MoC (P6̄m2), Pd diffusing by the vacancy mechanism, substituting for Mo, as a complex with a vacant Mo site by r²SCAN → Bader charge of Pd (at the transition state) 0.25 e, magnetic moment of Pd (at the transition state) 0 μB, relaxation volume (at the transition state) 1.4 Å³, shortest Pd-C distance (at the transition state) 2.24 Å, shortest Pd-Mo distance (at the transition state) 2.82 Å
HfN (Fm3̄m), substitutional Pd on the Hf site at the coherent (111) twin boundary with the mirror plane on the cation layer by r²SCAN → Bader charge of Pd (on the site nearest the fault plane) -0.04 e, distance from Pd to its nearest atom (on the site nearest the fault plane) 2.237 Å, Bader charge of Pd (far from the fault) 0.02 e, distance from Pd to its nearest atom (far from the fault) 2.138 Å, relaxation volume (far from the fault) 3.8 Å³
Mo₂N (I4₁/amd), Pd substitutional on Mo (Pd_Mo) by r²SCAN → Bader charge of Pd -0.26 e, magnetic moment of Pd 0 μB, relaxation volume 3.1 Å³, shortest Pd-N distance 2.28 Å, shortest Pd-Mo distance 2.68 Å
Pd atom dissolved interstitially in amorphous Cu₅₀Ta₅₀, atom relaxed after insertion at the largest voids, unweighted mean over sites by r²SCAN (remark: a learned potential made the glass) → Bader charge of Pd (at rest) -0.92 e, Bader volume of Pd (at rest) 17.7 Å³, magnetic moment of Pd (at rest) 0 μB, distance from Pd to its nearest atom (at rest) 2.50 Å
an extra Pd atom in amorphous HfO2, charge 0, mean over cells' lowest sites by r²SCAN (remark: a learned potential made the glass) → Bader charge of Pd 0.04 e, net spin moment 0.0 μB
NiSi2 (Fm-3m), Pd migration by the interstitial mechanism by r²SCAN → Bader charge of Pd (at the transition state) -0.89 e, magnetic moment of Pd (at the transition state) 0 μB, relaxation volume (at the transition state) 18.5 Å³, shortest Pd-Si distance (at the transition state) 2.30 Å, shortest Pd-Ni distance (at the transition state) 2.46 Å
Nb (Im3̄m), Pdᵢ migration by r²SCAN → Bader charge of Pd (at the transition state) -1.44 e, magnetic moment of Pd (at the transition state) 0 μB, relaxation volume (at the transition state) 24.7 Å³, shortest Pd-Nb distance (at the transition state) 2.39 Å
Ta (Im3̄m), substitutional Pd dopant (Pd_Ta) by r²SCAN → Bader charge of Pd -1.33 e, magnetic moment of Pd 0 μB, relaxation volume -4.2 Å³, shortest Pd-Ta distance 2.87 Å
bare Pd(111), surface Pd atom (bonded to 9 Pd, and to Cl of the adsorbate; 0.1 Å above the adsorbate-free surface's top heavy atom; one of 6 alike) beside the adsorbed product of the step TiCl4 → TiCl3* + Cl*, coverage 0.95 per nm² by r2SCAN on r2SCAN+rVV10 geometries (remark: the product may have lower forms) → Bader charge of Pd (ground state) 0.07 e, Bader charge of Pd (with the core hole, counting its charge) 0.25 e, range of the initial-state Pd 3d5/2 shifts over the like atoms (highest less lowest) 0.16 eV